Calculated properties

At the DFT-r2SCAN level, monoclinic La$_8$Ru$_2$Zn in C2/m shows an occupation n_5d per La atom of 2.2, an occupied La 5d band center relative to the Fermi level of -1.33 eV, an occupation n_4f per La atom of 0.1, an occupied La 4f band center relative to the Fermi level of -1.57 eV, an occupation n_4d per Ru atom of 7.3 and an occupied Ru 4d band center relative to the Fermi level of -2.49 eV.
According to DFT-r2SCAN, orthorhombic BaCu$_2$Ga$_5$ in Immm has an occupation n_4p per Ga atom of 2.3 and an occupied Ga 4p band center relative to the Fermi level of -3.50 eV.
According to DFT-r2SCAN, orthorhombic Zn$_2$SiO$_5$ in Imm2 has an occupation n_3d per Zn atom of 9.9, an occupied Zn 3d band center relative to the valence band maximum of -4.85 eV, an occupation n_3p per Si atom of 0.9, an occupied Si 3p band center relative to the valence band maximum of -5.27 eV, an occupation n_2p per O atom of 5.0 and an occupied O 2p band center relative to the valence band maximum of -3.85 eV.
According to r2SCAN+rVV10, orthorhombic Cs$_2$Au$_2$SeS in Amm2 has an occupation n_5p per Cs atom of 6.0, an occupied Cs 5p band center relative to the valence band maximum of -8.64 eV, an occupation n_5d per Au atom of 9.6, an occupied Au 5d band center relative to the valence band maximum of -3.45 eV, an occupation n_4p per Se atom of 4.9 and an occupied Se 4p band center relative to the valence band maximum of -2.39 eV.
At the DFT-r2SCAN level, rhombohedral BaAu$_9$In$_2$ in R$\bar{3}$m shows an occupation n_5p per In atom of 2.1 and an occupied In 5p band center relative to the Fermi level of -3.53 eV.
According to r2SCAN+rVV10, trigonal TlSrSbI$_6$ in P312 has an occupation n_5p per I atom of 5.4 and an occupied I 5p band center relative to the valence band maximum of -1.68 eV.
According to DFT-r2SCAN, CuGa5 in I4/mcm has an occupation n_3d per Cu atom of 9.6, an occupied Cu 3d band center relative to the Fermi level of -4.19 eV, an occupation n_4s per Ga atom of 1.2, an occupied Ga 4s band center relative to the Fermi level of -6.04 eV, an occupation n_4p per Ga atom of 2.0 and an occupied Ga 4p band center relative to the Fermi level of -4.45 eV.
According to DFT-r2SCAN, tetragonal EuCuSeF in P4/nmm has an occupation n_4p per Se atom of 4.8, an occupied Se 4p band center relative to the valence band maximum of -4.92 eV, an occupation n_2p per F atom of 5.5 and an occupied F 2p band center relative to the valence band maximum of -7.50 eV.
At the r2SCAN+rVV10 level, monoclinic Rb$_4$AgI$_2$Br in P2/m shows an occupation n_4p per Br atom of 5.8 and an occupied Br 4p band center relative to the valence band maximum of -2.69 eV.
According to r2SCAN+rVV10, orthorhombic Ce(SO$_4$)$_2$·4H$_2$O in Fddd has an occupation n_5d per Ce atom of 1.4, an occupied Ce 5d band center relative to the valence band maximum of -4.27 eV, an occupation n_4f per Ce atom of 0.8, an occupied Ce 4f band center relative to the valence band maximum of -1.70 eV, an occupation n_1s per H atom of 0.4 and an occupied H 1s band center relative to the valence band maximum of -6.70 eV.
According to DFT-r2SCAN, ZrSb4O12 in I4/mmm has an occupation n_2p per O atom of 5.0 and an occupied O 2p band center relative to the valence band maximum of -2.45 eV.
At the r2SCAN+rVV10 level, triclinic C$_{42}$H$_{24}$N$_4$ in P$\bar{1}$ shows an occupation n_2p per C atom of 2.8, an occupied C 2p band center relative to the valence band maximum of -5.37 eV, an occupation n_1s per H atom of 0.7, an occupied H 1s band center relative to the valence band maximum of -6.31 eV, an occupation n_2p per N atom of 3.5 and an occupied N 2p band center relative to the valence band maximum of -4.00 eV.
According to DFT-r2SCAN, Hf3Pd4Bi2Sb2 in I-42m has an occupation n_5d per Hf atom of 2.9, an occupied Hf 5d band center relative to the valence band maximum of -2.66 eV, an occupation n_4d per Pd atom of 9.2, an occupied Pd 4d band center relative to the valence band maximum of -4.04 eV, an occupation n_6s per Bi atom of 1.7 and an occupied Bi 6s band center relative to the valence band maximum of -11.32 eV.
At the DFT-r2SCAN level, orthorhombic HfTi$_6$Nb in Amm2 shows an occupation n_5d per Hf atom of 3.3, an occupied Hf 5d band center relative to the Fermi level of -1.55 eV, an occupation n_3d per Ti atom of 2.9, an occupied Ti 3d band center relative to the Fermi level of -1.25 eV, an occupation n_4d per Nb atom of 4.6 and an occupied Nb 4d band center relative to the Fermi level of -1.60 eV.
At the DFT-r2SCAN level, cubic CaCu$_4$Au in F$\bar{4}$3m shows an occupation n_3d per Cu atom of 9.8, an occupied Cu 3d band center relative to the Fermi level of -3.04 eV, an occupation n_5d per Au atom of 9.8 and an occupied Au 5d band center relative to the Fermi level of -4.75 eV.
According to DFT-r2SCAN, tetragonal Ca$_2$Pd$_4$SnSb$_3$ in P$\bar{4}$m2 has an occupation n_4d per Pd atom of 9.4, an occupied Pd 4d band center relative to the Fermi level of -3.38 eV, an occupation n_5s per Sn atom of 1.5, an occupied Sn 5s band center relative to the Fermi level of -7.36 eV, an occupation n_5p per Sn atom of 2.8 and an occupied Sn 5p band center relative to the Fermi level of -3.26 eV.
At the r2SCAN+U level, trigonal Tl$_6$PuBr$_8$ in P$\bar{3}$1m shows an occupation n_4p per Br atom of 5.3 and an occupied Br 4p band center relative to the valence band maximum of -4.37 eV.
According to r2SCAN+rVV10, triclinic C$_{14}$H$_{12}$Br$_2$N$_8$O$_4$Pd in P$\bar{1}$ has an occupation n_2p per N atom of 3.3, an occupied N 2p band center relative to the valence band maximum of -5.79 eV, an occupation n_1s per H atom of 0.6, an occupied H 1s band center relative to the valence band maximum of -6.41 eV, an occupation n_4p per Br atom of 5.5 and an occupied Br 4p band center relative to the valence band maximum of -1.49 eV.
At the DFT-r2SCAN level, rhombohedral Hf$_2$CAs in R3m shows an occupation n_5d per Hf atom of 2.9, an occupation n_2p per C atom of 3.4, an occupied C 2p band center relative to the Fermi level of -3.25 eV, an occupation n_4s per As atom of 1.5, an occupied As 4s band center relative to the Fermi level of -10.97 eV and an occupation n_4p per As atom of 3.8.
According to r2SCAN+rVV10, orthorhombic BaAu$_2$SiTe$_4$ in I222 has an occupation n_5p per Ba atom of 6.0, an occupied Ba 5p band center relative to the valence band maximum of -14.11 eV, an occupation n_5d per Au atom of 9.8, an occupied Au 5d band center relative to the valence band maximum of -3.86 eV, an occupation n_3p per Si atom of 2.5 and an occupation n_5s per Te atom of 1.8.
According to DFT-r2SCAN, orthorhombic NbFeRuIr in Pmmm has an occupation n_5d per Ir atom of 7.9 and an occupied Ir 5d band center relative to the Fermi level of -3.41 eV.
According to DFT-r2SCAN, rhombohedral Ag$_2$Ta$_4$O$_{11}$ in R$\bar{3}$c has an occupation n_4d per Ag atom of 9.9, an occupied Ag 4d band center relative to the valence band maximum of -1.10 eV, an occupation n_5d per Ta atom of 2.3, an occupied Ta 5d band center relative to the valence band maximum of -4.48 eV, an occupation n_2p per O atom of 4.9 and an occupied O 2p band center relative to the valence band maximum of -3.10 eV.
At the DFT-r2SCAN level, tetragonal Ag$_2$CuGeSe$_4$ in I$\bar{4}$ shows an occupation n_4p per Ge atom of 2.2, an occupation n_4p per Se atom of 4.6 and an occupied Se 4p band center relative to the Fermi level of -3.03 eV.
According to r2SCAN+rVV10, Cs2PbCl2F2 in I4/mmm has an occupation n_5p per Cs atom of 6.0, an occupied Cs 5p band center relative to the valence band maximum of -7.08 eV, an occupation n_6s per Pb atom of 1.9, an occupied Pb 6s band center relative to the valence band maximum of -5.74 eV, an occupation n_6p per Pb atom of 0.8 and an occupied Pb 6p band center relative to the valence band maximum of -3.68 eV.
At the DFT-r2SCAN level, orthorhombic La$_2$NiHfS$_5$ in Cmc2$_1$ shows an occupation n_3p per S atom of 4.6 and an occupied S 3p band center relative to the Fermi level of -4.12 eV.
At the DFT-r2SCAN level, Ca5Ni4 in C2/m shows an occupation n_3d per Ni atom of 9.1 and an occupied Ni 3d band center relative to the Fermi level of -1.49 eV.
At the r2SCAN+rVV10 level, monoclinic CsLiCeS$_3$ in P2$_1$/m shows an occupation n_5p per Cs atom of 6.0, an occupied Cs 5p band center relative to the valence band maximum of -7.31 eV, an occupation n_5d per Ce atom of 2.1, an occupation n_4f per Ce atom of 1.0, an occupied Ce 4f band center relative to the valence band maximum of -0.62 eV and an occupation n_3p per S atom of 4.8.
At the r2SCAN+U level, orthorhombic LuMn$_2$O$_5$ in Pbam shows an occupation n_2p per O atom of 5.0 and an occupied O 2p band center relative to the valence band maximum of -3.37 eV.
At the r2SCAN+rVV10 level, orthorhombic Cu$_3$TaTe$_2$Se$_2$ in Cmm2 shows an occupation n_3d per Cu atom of 9.7, an occupied Cu 3d band center relative to the valence band maximum of -2.52 eV, an occupation n_5d per Ta atom of 4.1, an occupied Ta 5d band center relative to the valence band maximum of -3.09 eV, an occupation n_5s per Te atom of 1.8 and an occupied Te 5s band center relative to the valence band maximum of -11.40 eV.
According to DFT-r2SCAN, monoclinic Sr$_4$GeN$_4$ in C2/c has an occupation n_4s per Ge atom of 1.0, an occupied Ge 4s band center relative to the valence band maximum of -9.25 eV, an occupation n_4p per Ge atom of 1.2, an occupied Ge 4p band center relative to the valence band maximum of -2.93 eV, an occupation n_2p per N atom of 4.6 and an occupied N 2p band center relative to the valence band maximum of -1.34 eV.
At the r2SCAN+rVV10 level, hexagonal Zn$_2$In$_2$S$_5$ in P6$_3$mc shows an occupation n_3d per Zn atom of 10, an occupied Zn 3d band center relative to the valence band maximum of -6.84 eV, an occupation n_5s per In atom of 0.9, an occupied In 5s band center relative to the valence band maximum of -7.45 eV, an occupation n_5p per In atom of 1.5 and an occupation n_3p per S atom of 4.9.
According to DFT-r2SCAN, Y2Co5Ga4 in Fmmm has an occupation n_4p per Ga atom of 2.5 and an occupied Ga 4p band center relative to the Fermi level of -3.13 eV.